Formula  Functional  Result
boron arsenide (001) with a VIr3 overlayer  r2SCAN  γ_int 1.66 J/m²
O-terminated diamond(100) with a Nb3Ir overlayer  r2SCAN  γ_int -3.60 J/m²
zinc telluride (001) with a vanadium overlayer  r2SCAN  γ_int 0.76 J/m²
Ag/Ta interface  r2SCAN  γ_int 0.917 J/m²; interfacial work of separation 2.564 J/m²
TaRu on Ga2AsP(001)  r2SCAN  γ_int 0.86 J/m²
cadmium telluride (001) with a Hf5Ge3 overlayer  r2SCAN  γ_int 0.60 J/m²
3C-SiC(100) with a Mg2La overlayer  r2SCAN  γ_int 1.28 J/m²
gallium nitride (10-10) with an Au3Zn overlayer  r2SCAN  γ_int 1.13 J/m²
β-Ga2O3(001) with a lanthanum hexaboride overlayer  r2SCAN  γ_int -1.33 J/m²
β-Ga2O3(010) with a nickel arsenide overlayer  r2SCAN  γ_int 1.68 J/m²
α-Ga2O3(0001) with a tungsten carbide overlayer  r2SCAN  γ_int 1.13 J/m²
3C-SiC(110) with a lanthanum monosulfide overlayer  r2SCAN  γ_int 2.47 J/m²
silicon(111) with a nickel monosilicide overlayer, with S segregation  r2SCAN  γ_int 0.95 J/m²
PdH on AlN(0001)  r2SCAN  γ_int 0.85 J/m²
Ti3Ga on 4H-SiC(000-1)  r2SCAN  γ_int 0.28 J/m²
β-Ga2O3(-201) with a beryllium overlayer  r2SCAN  γ_int -3.29 J/m²
aluminum arsenide (001) with a nickel monosilicide overlayer  r2SCAN  γ_int 1.50 J/m²
Ni3Si on Si(001), with segregated Ti  r2SCAN  γ_int 0.32 J/m²
4H-SiC(0001) with a LaZn5 overlayer  r2SCAN  γ_int 1.72 J/m²
silicon(111) with a hafnium disilicide overlayer, with C segregation  r2SCAN  γ_int 1.32 J/m²
3C-SiC(100) with an yttrium diboride overlayer  r2SCAN  γ_int 2.01 J/m²
Nb on H-terminated diamond(001)  r2SCAN  γ_int 2.54 J/m²
InGaP2(001) with a lead overlayer  r2SCAN  γ_int 0.58 J/m²
SiGe(100) with a MgY overlayer  r2SCAN  γ_int -1.14 J/m²
zinc oxide (0001) with a titanium diantimonide overlayer  r2SCAN  γ_int -2.51 J/m²
6H-SiC(000-1) with a Ni3Sn4 overlayer  r2SCAN  γ_int 1.62 J/m²
PtTe on Si(111)  r2SCAN  γ_int -0.97 J/m²
CaGe2 on 6H-SiC(000-1)  r2SCAN  γ_int 1.47 J/m²
silicon(110) with a trimolybdenum silicide overlayer, with Se segregation  r2SCAN  γ_int 1.25 J/m²
silicon(110) with a diplatinum silicide overlayer, with As segregation  r2SCAN  γ_int 0.46 J/m²
Pt2Si on ZnSe(001)  r2SCAN  γ_int 0.92 J/m²
F-terminated diamond(111) with a Ni2In3 overlayer  r2SCAN  γ_int -4.68 J/m²